Calculated properties

formula & space group & case & theory & remark & result \\
\hline
TiHfP & P-62m & - & PBEsol+DMFT & - & largest lasting moment of a d shell in the paramagnet 0.192 μB; largest instantaneous moment of a d shell 1.635 μB; mass enhancement of the quasiparticles 1.136 \\
Pt5Mn3 & P4/mmm & - & PBEsol+DMFT & not the ground state & largest lasting moment of a d shell in the paramagnet 3.938 μB; largest instantaneous moment of a d shell 4.047 μB \\
Ni2PtMn & P4/mmm & - & PBEsol+DMFT & - & largest lasting moment of a d shell in the paramagnet 3.571 μB; largest instantaneous moment of a d shell 3.733 μB \\
Cu4Ni3Rh & I4/mmm & - & PBEsol+DMFT & - & largest lasting moment of a d shell in the paramagnet 0.391 μB; largest instantaneous moment of a d shell 1.141 μB; mass enhancement of the quasiparticles 1.922 \\
FeLaMg2Ba & P4/mmm & +2% biaxial strain in the (001) plane, other dimensions held & PBEsol+DMFT & - & largest lasting moment of a d shell in the paramagnet 0.591 μB; largest instantaneous moment of a d shell 1.795 μB; mass enhancement of the quasiparticles 1.336 \\
CoNbNO & P4/nmm & - & PBEsol+DMFT & - & largest lasting moment of a d shell in the paramagnet 0.259 μB; largest instantaneous moment of a d shell 1.493 μB; mass enhancement of the quasiparticles 1.395 \\
WCo7 & Fm-3m & +2% biaxial strain in the (001) plane, other dimensions held & PBEsol+DMFT & - & largest lasting moment of a d shell in the paramagnet 0.987 μB; largest instantaneous moment of a d shell 1.703 μB; mass enhancement of the quasiparticles 1.973 \\
AlWTi2 & P4/mmm & - & PBEsol+DMFT & - & largest lasting moment of a d shell in the paramagnet 0.076 μB; largest instantaneous moment of a d shell 1.613 μB; mass enhancement of the quasiparticles 1.093 \\
VLuN2 & P63/mmc & on the lattice of LuNbN2 & PBEsol+DMFT & - & largest lasting moment of a d shell in the paramagnet 0.068 μB; largest instantaneous moment of a d shell 1.749 μB \\
RhMn5 & Cmmm & - & PBEsol+DMFT & - & largest lasting moment of a d shell in the paramagnet 3.511 μB; largest instantaneous moment of a d shell 3.681 μB \\
Mn2SnSeS2 & C2/m & on the lattice of SnPt2SeS2 & PBEsol+DMFT & - & largest lasting moment of a d shell in the paramagnet 4.356 μB; largest instantaneous moment of a d shell 4.415 μB \\
NiCo4Pt & P3m1 & - & PBEsol+DMFT & - & largest lasting moment of a d shell in the paramagnet 1.153 μB; largest instantaneous moment of a d shell 1.734 μB; mass enhancement of the quasiparticles 2.450 \\